Relaxed structures from a DFT study of Mg at the Σ3 (111)[1-10] symmetric tilt grain boundary (coherent twin) in fcc Cu

They can include metastable forms and reference structures, such as a clean host or a free molecule. Learned potentials proposed many of the starting structures, and made any amorphous part.

A bicrystal and its third vector (Cu143Mg), relaxed in r2SCAN:
144
Lattice="7.5851 -4.3793 0 7.5851 4.3793 0 0 0 24.8016" pbc="T T T"
Cu 5.038 -2.179 0
Cu 7.567 -2.179 0
Cu 10.096 -2.179 0
Cu 1.246 0.01 0
Cu 3.775 0.01 0
Cu 6.303 0.01 0
Cu 8.831 0.01 0
Cu 11.36 0.01 0
Cu 13.888 0.01 0
Cu 5.04 2.2 0
Cu 7.567 2.2 0
Cu 10.095 2.2 0
Cu 6.303 -2.909 2.066
Cu 8.832 -2.909 2.066
Cu 2.511 -0.72 2.066
Cu 5.04 -0.72 2.067
Cu 7.568 -0.72 2.067
Cu 10.097 -0.72 2.067
Cu 12.625 -0.719 2.067
Cu 3.776 1.47 2.066
Cu 6.304 1.469 2.067
Cu 8.832 1.469 2.066
Cu 11.36 1.469 2.067
Cu 7.568 3.659 2.066
Cu 7.567 -3.639 4.125
Cu 8.833 -1.451 4.127
Cu 3.775 -1.449 4.127
Cu 6.303 -1.45 4.129
Cu 11.362 -1.45 4.129
Cu 2.512 0.74 4.125
Cu 5.041 0.74 4.129
Cu 7.568 0.739 4.129
Cu 10.097 0.739 4.129
Cu 12.624 0.74 4.129
Cu 6.305 2.93 4.127
Cu 8.832 2.928 4.125
Cu 5.035 -2.177 6.189
Cu 7.567 -2.18 6.188
Cu 10.098 -2.18 6.188
Cu 1.247 0.01 6.182
Cu 3.777 0.011 6.188
Cu 6.304 0.01 6.196
Cu 8.833 0.003 6.189
Cu 11.361 0.01 6.196
Cu 13.889 0.011 6.188
Cu 5.046 2.202 6.189
Cu 7.569 2.198 6.188
Cu 10.096 2.198 6.188
Cu 6.291 -2.902 8.241
Cu 8.832 -2.91 8.242
Cu 2.512 -0.72 8.242
Cu 3.789 1.477 8.241
Cu 8.833 1.455 8.241
Cu 7.568 3.659 8.242
Cu 5.035 -0.716 8.259
Cu 7.568 -0.727 8.26
Cu 10.098 -0.727 8.26
Cu 12.631 -0.716 8.26
Cu 6.311 1.472 8.26
Cu 11.355 1.472 8.259
Cu 7.543 -3.625 10.281
Cu 8.833 -1.469 10.333
Cu 3.76 -1.441 10.333
Cu 6.29 -1.445 10.32
Cu 11.376 -1.445 10.32
Cu 5.052 0.75 10.32
Cu 7.572 0.724 10.32
Cu 10.094 0.724 10.32
Cu 12.614 0.75 10.32
Cu 2.538 0.754 10.281
Cu 6.321 2.938 10.333
Cu 8.833 2.899 10.281
Cu 5.034 -2.176 12.401
Cu 7.536 -2.145 12.401
Cu 10.131 -2.145 12.402
Mg 1.249 0.009 12.401
Cu 3.824 0.021 12.401
Cu 6.305 0.009 12.401
Cu 8.834 0.001 12.401
Cu 11.362 0.009 12.401
Cu 13.843 0.021 12.401
Cu 5.048 2.203 12.401
Cu 7.556 2.152 12.402
Cu 10.112 2.152 12.401
Cu 7.544 -3.626 14.522
Cu 8.834 -1.47 14.469
Cu 3.76 -1.441 14.469
Cu 6.291 -1.446 14.482
Cu 11.377 -1.446 14.482
Cu 5.053 0.749 14.482
Cu 7.573 0.724 14.482
Cu 10.095 0.724 14.482
Cu 12.615 0.749 14.482
Cu 2.539 0.754 14.522
Cu 6.322 2.938 14.469
Cu 8.834 2.899 14.522
Cu 5.035 -0.716 16.543
Cu 7.568 -0.728 16.543
Cu 10.098 -0.728 16.543
Cu 12.632 -0.716 16.543
Cu 6.311 1.472 16.543
Cu 11.355 1.472 16.543
Cu 6.292 -2.903 16.562
Cu 8.834 -2.91 16.56
Cu 2.513 -0.721 16.56
Cu 3.79 1.477 16.562
Cu 8.833 1.454 16.562
Cu 7.569 3.658 16.56
Cu 5.035 -2.177 18.613
Cu 7.567 -2.18 18.614
Cu 10.098 -2.18 18.615
Cu 1.248 0.01 18.62
Cu 3.776 0.011 18.614
Cu 6.304 0.01 18.607
Cu 8.832 0.003 18.613
Cu 11.361 0.01 18.607
Cu 13.889 0.011 18.614
Cu 5.045 2.203 18.613
Cu 7.569 2.198 18.614
Cu 10.096 2.198 18.614
Cu 7.567 -3.639 20.677
Cu 8.832 -1.451 20.676
Cu 3.774 -1.449 20.675
Cu 6.302 -1.449 20.673
Cu 11.361 -1.449 20.673
Cu 2.512 0.741 20.677
Cu 5.04 0.74 20.673
Cu 7.567 0.739 20.673
Cu 10.096 0.739 20.673
Cu 12.623 0.74 20.673
Cu 6.304 2.93 20.676
Cu 8.832 2.929 20.677
Cu 6.302 -2.909 22.736
Cu 8.831 -2.909 22.736
Cu 2.51 -0.719 22.736
Cu 5.039 -0.719 22.735
Cu 7.567 -0.72 22.735
Cu 10.096 -0.72 22.735
Cu 12.624 -0.719 22.735
Cu 3.775 1.471 22.736
Cu 6.303 1.47 22.735
Cu 8.831 1.469 22.736
Cu 11.359 1.47 22.735
Cu 7.567 3.66 22.736

A bicrystal and its third vector (Cu71Mg), relaxed in r2SCAN:
72
Lattice="5.0567 4.3793 0 -2.5284 4.3793 0 -0.0001 0 24.8405" pbc="T T T"
Cu -0.007 2.195 0.001
Cu 2.522 2.195 0.001
Cu -1.271 4.384 0.001
Cu 1.257 4.384 0.001
Cu 3.786 4.384 0.001
Cu 2.521 6.574 0.001
Cu 1.257 1.466 2.067
Cu -0.007 3.656 2.068
Cu 2.521 3.656 2.067
Cu 1.257 5.846 2.067
Cu 3.785 5.845 2.067
Cu 2.521 8.035 2.068
Cu -0.005 0.735 4.128
Cu -1.268 2.925 4.126
Cu 1.26 2.925 4.129
Cu -0.004 5.115 4.129
Cu 2.523 5.114 4.127
Cu 1.258 7.303 4.125
Cu -0.003 2.194 6.189
Cu 2.525 2.194 6.194
Cu -1.267 4.384 6.191
Cu 1.261 4.383 6.195
Cu 3.786 4.38 6.186
Cu 2.523 6.575 6.181
Cu 3.781 5.837 8.23
Cu 2.523 8.031 8.245
Cu 1.261 1.466 8.255
Cu 2.522 3.648 8.271
Cu -0.001 3.651 8.256
Cu 1.268 5.849 8.25
Cu -0.023 0.739 10.288
Cu -1.272 2.9 10.288
Cu 0.021 5.126 10.297
Cu 2.523 5.106 10.324
Cu 1.274 7.309 10.34
Cu 1.253 2.914 10.355
Cu -0.018 2.184 12.422
Cu 2.554 2.221 12.421
Mg -1.269 4.382 12.421
Cu 1.285 4.379 12.421
Cu 3.762 4.393 12.422
Cu 2.506 6.534 12.421
Cu 1.253 2.913 14.488
Cu 0.021 5.126 14.546
Cu 2.523 5.106 14.519
Cu 1.274 7.31 14.503
Cu -0.023 0.739 14.555
Cu -1.272 2.9 14.554
Cu 1.261 1.466 16.588
Cu 2.522 3.648 16.572
Cu -0.001 3.651 16.587
Cu 1.268 5.849 16.593
Cu 3.78 5.837 16.613
Cu 2.523 8.031 16.597
Cu 2.525 2.194 18.649
Cu 1.261 4.383 18.648
Cu -0.003 2.194 18.653
Cu -1.267 4.384 18.652
Cu 3.786 4.379 18.657
Cu 2.523 6.575 18.662
Cu -0.005 0.735 20.715
Cu -1.269 2.925 20.717
Cu 1.259 2.925 20.713
Cu -0.005 5.115 20.714
Cu 2.523 5.114 20.715
Cu 1.258 7.303 20.717
Cu 1.257 1.466 22.776
Cu -0.007 3.656 22.775
Cu 2.521 3.656 22.776
Cu 1.257 5.846 22.776
Cu 3.785 5.845 22.776
Cu 2.521 8.035 22.775

A bicrystal and its third vector (Cu35Mg), relaxed in r2SCAN:
36
Lattice="3.7926 2.1896 -0.0001 -3.7926 2.1896 0.0001 -0.0004 0 24.9074" pbc="T T T"
Cu -2.537 2.197 0.001
Cu -0.009 2.197 0.001
Cu 2.519 2.197 0.001
Cu -1.274 1.467 2.066
Cu 1.255 1.468 2.066
Cu -0.01 3.657 2.066
Cu -0.011 0.739 4.126
Cu -1.273 2.928 4.126
Cu 1.254 2.926 4.126
Cu -2.54 2.198 6.18
Cu -0.011 2.198 6.189
Cu 2.517 2.198 6.189
Cu -1.282 1.472 8.246
Cu 1.252 1.463 8.246
Cu -0.007 3.661 8.247
Cu -0.037 0.753 10.312
Cu -1.254 2.942 10.313
Cu 1.251 2.901 10.313
Mg -2.544 2.199 12.454
Cu -0.015 2.199 12.455
Cu 2.513 2.199 12.455
Cu -0.038 0.752 14.596
Cu -1.254 2.942 14.596
Cu 1.25 2.901 14.596
Cu -1.282 1.471 16.663
Cu 1.251 1.462 16.662
Cu -0.008 3.661 16.662
Cu -2.541 2.198 18.729
Cu -0.012 2.198 18.719
Cu 2.516 2.198 18.719
Cu -0.012 0.738 20.783
Cu -1.274 2.928 20.783
Cu 1.253 2.926 20.783
Cu -1.275 1.467 22.843
Cu 1.254 1.468 22.843
Cu -0.011 3.657 22.843
